Simulation summary

Tl2ScAlF8 [I4/mmm]
functional: B3LYP
remark: doubtful: it includes the strain energy of another functional's geometry
energy relative to the composition-weighted average of TlAlF4 and TlScF4 in their P4/mmm forms: -8.103 meV/atom